First-principles data

crystal  symmetry  system  theory  result  lab value
tetragonal AlCo$_{4}$Fe$_{3}$  P4/mmm, no. 123  -  r²SCAN  density 7.81 g/cm³; energy above competing phases -2 meV/atom; cohesive energy 4.87 eV/atom; states at Fermi level 0.18 per eV per atom  -
tetragonal IrNaGe$_{2}$As  I4mm, no. 107  -  r²SCAN  density 7.42 g/cm³; cohesive energy 4.01 eV/atom; states at Fermi level 0.43 per eV per atom  -
cubic ordered HgSe$_{0.25}$S$_{0.75}$  P-43m, no. 215  -  r²SCAN+rVV10  density 7.68 g/cm³; energy above competing phases 42 meV/atom; cohesive energy 2.07 eV/atom; states at Fermi level 0.00 per eV per atom  -
Al2MoO6  P42/mnm  -  r²SCAN+U  density 4.73 g/cm³; energy above competing phases 51 meV/atom  -
Al2SiTe  I-42d  -  r²SCAN+rVV10  density 3.32 g/cm³; energy above competing phases 41 meV/atom; cohesive energy 3.88 eV/atom  -
tetragonal CuMoTi$_{2}$  P4/mmm, no. 123  -  r²SCAN  density 7.03 g/cm³; energy above competing phases 8 meV/atom; cohesive energy 4.85 eV/atom; states at Fermi level 0.91 per eV per atom  -
cubic HgTe  F-43m, no. 216  -  r²SCAN  density 7.69 g/cm³; energy above competing phases -197 meV/atom; cohesive energy 1.56 eV/atom; states at Fermi level 0.01 per eV per atom  density 8.1 g/cm³, cohesive energy 295 kJ/mol (heats of formation)
orthorhombic GaCa  Cmcm, no. 63  -  r²SCAN+rVV10  density 3.59 g/cm³; energy above competing phases -4 meV/atom; cohesive energy 3.16 eV/atom; states at Fermi level 0.43 per eV per atom  -
Hf2Bi  C2/m  -  r²SCAN+rVV10  density 13.52 g/cm³; energy above competing phases -28 meV/atom; cohesive energy 5.55 eV/atom; states at Fermi level 0.39 per eV per atom  -
Ga2V4O9  P-3c1  -  r²SCAN+rVV10  density 5.47 g/cm³; energy above competing phases 36 meV/atom; cohesive energy 5.91 eV/atom  -
orthorhombic ordered Mg$_{2.5}$Zn$_{0.5}$N$_{2}$  Pmmn, no. 59  -  r²SCAN+rVV10  density 3.34 g/cm³; energy above competing phases 93 meV/atom; cohesive energy 3.73 eV/atom  -
CuPO4  C2/c  -  r²SCAN+U  density 3.54 g/cm³; energy above competing phases 132 meV/atom  -
monoclinic CrSb$_{2}$S$_{4}$Br  C2/m, no. 12  -  r²SCAN  density 4.36 g/cm³; energy above competing phases 29 meV/atom; cohesive energy 3.31 eV/atom  -
tetragonal In$_{2}$Pd$_{2}$Rh$_{4}$C  I4/mmm, no. 139  -  r²SCAN  density 11.05 g/cm³; energy above competing phases 58 meV/atom; cohesive energy 4.97 eV/atom; states at Fermi level 0.87 per eV per atom  -
BaN2Ti  P4/nmm  -  r²SCAN+rVV10  density 5.60 g/cm³; energy above competing phases -117 meV/atom; cohesive energy 5.77 eV/atom  -
tetragonal PbMgAc  I4/mmm, no. 139  -  PBEsol  density 8.12 g/cm³; energy above competing phases -24 meV/atom; states at Fermi level 0.64 per eV per atom  -
orthorhombic Tc$_{2}$LaSi$_{2}$  Imma, no. 74  -  r²SCAN  density 7.08 g/cm³; energy above competing phases 2 meV/atom; cohesive energy 5.80 eV/atom; states at Fermi level 0.40 per eV per atom  -
B3 ZnO  -  -  r²SCAN  density 5.73 g/cm³; energy above competing phases 9 meV/atom; cohesive energy 3.78 eV/atom  ZnO (P63mc): cohesive energy 728.18 kJ/mol (enthalpy of atomisation at 298.15 K); ZnO (hexagonal, P63mc): density 5606 kg/m³, or 5.606 g/cm³ (293 K)
SnTe5  P2/m  -  r²SCAN+U+rVV10  density 6.51 g/cm³; energy above competing phases 42 meV/atom; states at Fermi level 0.40 per eV per atom  -
monoclinic In$_{2}$Pd$_{2}$La  P2$_{1}$/m, no. 11  -  r²SCAN  density 8.40 g/cm³; energy above competing phases 28 meV/atom; cohesive energy 4.16 eV/atom; states at Fermi level 0.51 per eV per atom  -
Mg3SeS2  Cc  -  r²SCAN  density 2.51 g/cm³; energy above competing phases 27 meV/atom; cohesive energy 3.84 eV/atom  -
tetragonal Ti$_{5}$Te$_{4}$  I4/m, no. 87  non-spin-polarized  r²SCAN+rVV10  density 6.49 g/cm³; cohesive energy 4.63 eV/atom; states at Fermi level 0.677 per eV per atom  -
K3LiAu8  R3m  -  r²SCAN  density 10.89 g/cm³; energy above competing phases 41 meV/atom; cohesive energy 2.94 eV/atom; states at Fermi level 0.27 per eV per atom  -
trigonal ZrY$_{4}$Si$_{3}$  P-31m, no. 162  -  r²SCAN  density 4.70 g/cm³; energy above competing phases 38 meV/atom; cohesive energy 5.29 eV/atom; states at Fermi level 0.52 per eV per atom  -
Ba3O2Cl  C2/m  -  r²SCAN  density 4.08 g/cm³; energy above competing phases 56 meV/atom; cohesive energy 4.72 eV/atom; states at Fermi level 0.16 per eV per atom  -
tetragonal Bi$_{2}$OTe$_{2}$  P4/nmm, no. 129  -  rev-vdW-DF2  density 8.04 g/cm³; energy above competing phases 95 meV/atom  -
orthorhombic Zr$_{3}$GeC  Cmcm, no. 63  -  r²SCAN  density 6.79 g/cm³; energy above competing phases 0 meV/atom; cohesive energy 6.62 eV/atom; states at Fermi level 0.49 per eV per atom  -
trigonal Na$_{2}$GeO$_{6}$H$_{6}$  P-3, no. 147  -  r²SCAN  density 2.76 g/cm³; energy above competing phases -8 meV/atom; cohesive energy 3.90 eV/atom  -
triclinic V$_{3}$CaO$_{8}$  P-1, no. 2  -  r²SCAN+U  density 3.54 g/cm³; energy above competing phases 16 meV/atom  -
K5Bi2As2  C2/m  -  r²SCAN+rVV10  density 3.85 g/cm³; energy above competing phases 17 meV/atom; cohesive energy 2.28 eV/atom; states at Fermi level 0.22 per eV per atom  -
orthorhombic WNbTa  Fmm2, no. 42  -  r²SCAN  density 14.75 g/cm³; energy above competing phases 45 meV/atom; cohesive energy 7.45 eV/atom; states at Fermi level 0.93 per eV per atom  -
CaGd4N4O  I4/m  -  r²SCAN  density 8.10 g/cm³; energy above competing phases 36 meV/atom; cohesive energy 6.05 eV/atom  -